{"formula": "Y₂SiP (111)", "sg": "Cmcm, #63", "xc": "r²SCAN+rVV10", "surface energy [J/m²]": 1.10}
{"formula": "alpha-CoV2O6", "sg": "C2/m", "case": "(20-1) surface", "xc": "r²SCAN+U+rVV10", "surface energy [J/m²]": 1.11}
{"formula": "Al₃Hf₅N (11-22)", "sg": "P6₃/mcm, #193", "xc": "r²SCAN", "surface energy [J/m²]": 1.97}
{"formula": "YIr3", "sg": "R-3m", "case": "(10-11) surface", "xc": "r²SCAN", "surface energy [J/m²]": 2.13}
{"formula": "In₇SbSe₂₀ (10-1)", "sg": "Cm, #8", "xc": "r²SCAN+rVV10", "surface energy [J/m²]": 0.15}
{"formula": "Sn₂Al₃CuEr₃ (11-20)", "sg": "P-62m, #189", "xc": "r²SCAN", "surface energy [J/m²]": 1.10}
{"formula": "ZrLa₃O (100)", "sg": "Pm-3m, #221", "xc": "r²SCAN+rVV10", "surface energy [J/m²]": 1.10}
{"formula": "Pt₄Zr₃ (01-12)", "sg": "R-3, #148", "xc": "r²SCAN", "surface energy [J/m²]": 1.81}
{"formula": "BiAu₃N₂₀O₅₆ (010)", "sg": "P-1, #2", "xc": "r²SCAN+rVV10", "remark": "may be polar", "surface energy [J/m²]": 0.32}
{"formula": "Sr3Zr4V(AsO4)8", "sg": "C2", "case": "(20-1) surface", "xc": "r²SCAN", "surface energy [J/m²]": 0.66}
{"formula": "In₃SiCN₃ (010)", "sg": "Pm, #6", "xc": "r²SCAN", "surface energy [J/m²]": 1.52}
{"formula": "B82-AlZr₂ (11-20)", "xc": "r²SCAN+rVV10", "surface energy [J/m²]": 1.98}
{"formula": "GaNb₃C (001)", "sg": "Cmcm, #63", "xc": "r²SCAN", "surface energy [J/m²]": 2.56}
{"formula": "tetragonal Y₂Ge₂O₇ (201)", "xc": "r²SCAN", "remark": "perhaps lowered by a distortion", "surface energy [J/m²]": 1.38}
{"formula": "ordered Hf₀.₇₅Zr₀.₂₅O₂ (11-1)", "sg": "P1, #1", "xc": "r²SCAN+rVV10", "surface energy [J/m²]": 1.67}
{"formula": "NaSmGeO4", "sg": "Pnma", "case": "(121) surface", "xc": "r²SCAN", "surface energy [J/m²]": 1.08}
{"formula": "OsMo₁₁Si₂₄ (02-1)", "sg": "P1, #1", "xc": "r²SCAN", "surface energy [J/m²]": 1.78}
{"formula": "Y₅Si₂As₂ (100)", "sg": "Cmce, #64", "xc": "r²SCAN", "surface energy [J/m²]": 0.83}
{"formula": "Na4CuTeO6", "sg": "P2/c", "case": "(10-1) surface", "xc": "r²SCAN", "surface energy [J/m²]": 0.76}
{"formula": "Sc₆Se₅ (10-1)", "sg": "C2/m, #12", "xc": "r²SCAN", "surface energy [J/m²]": 0.45}
{"formula": "full-Heusler InZrNi₂ (211)", "case": "no spin", "xc": "r²SCAN", "surface energy [J/m²]": 1.87}
{"formula": "Ni2Pt3", "sg": "I4/mmm", "case": "(107) surface", "xc": "r²SCAN", "surface energy [J/m²]": 1.98}
{"formula": "Cs3BP2", "sg": "C2/c", "case": "(010) surface", "xc": "r²SCAN", "surface energy [J/m²]": 0.20}
{"formula": "BeZrSi (20-23)", "sg": "P6₃/mmc, #194", "xc": "r²SCAN", "surface energy [J/m²]": 2.22}